Simulation summary

According to r²SCAN, Hf2Cr (space group C2/m) has an electronic DOS in a window of about ±0.2 eV centered on the Fermi energy of 0.744 states/eV per atom. At the r²SCAN level, LiHfNO (space group Pmmn) shows an electron effective mass of 0.60 m0. According to r²SCAN, MgMnCu4Cd2 (space group P4/mmm) has a crystallographic density Dx of 7.746 g cm⁻³, an average nearest-neighbor distance ⟨dNN⟩ of 2.675 angstrom, a cell length a of 4.401 angstrom, a unit-cell edge length c of 6.179 angstrom and an average distance from the Cd site to its first coordination shell of 2.802 angstrom. According to r2SCAN+rVV10, zeta phase FeZn13 (ε_biax = +2.4% in the (001) plane, all other strains zero) has an electronic DOS in a window of about ±0.4 eV centered on the Fermi energy of 0.279 states/eV per atom. At the rev-vdW-DF2 level, CS2 (space group P42/mnm) shows an average volume per atom of 26.3 A^3/atom. At the r2SCAN+D3(BJ) level, HfTi2Se6 (space group P-31c) shows an average volume per atom of 22.9 A^3/atom. At the GGA-PBEsol level, HfTa2Fe3 (space group P4/mmm) shows an electronic DOS in a window of about ±0.2 eV centered on the Fermi energy of 0.744 states/eV per atom, a spin polarization ratio near the Fermi energy of 66.88 %, a largest single-site spin moment (m_max) of 0.970 μB, a magneto-crystalline anisotropy energy per atom (positive values indicate an easy axis) of 0.041 meV per atom, a magnetocrystalline anisotropy energy per unit volume (positive values favor an easy axis) of 0.466 MJ/m³ and an element-resolved orbital moment for the most magnetic element of 0.025 μB. At the AM05 level, La2BiAs (space group P4/mmm) shows an electronic DOS in a window of about ±0.2 eV centered on the Fermi energy of 0.119 states/eV per atom. At the GGA-PBEsol level, cristobalite-type germanium dioxide (space group P41212) (-2.4% [110] uniaxial strain) shows an electron effective mass of 0.45 m0. According to LDA, Ge2H4O2SSe (space group Pc) (at p = 2 GPa) has a calculated bandgap energy of 2.04 eV. At the SevenNet-0 (machine-learned potential) level, MnIr2Al4 (space group R-3m) shows an E_f of -0.73 eV per atom. According to vdW-DF-cx, Cu4Rh (space group I4/m) (remark: doubtful: it includes the strain energy of another functional's geometry) has an E_f of 0.05 eV per atom.